Computed values

1. US2I2 (C2/m): r²SCAN+rVV10 abs(m_spin) on U (SOC) 1.82 Bohr magnetons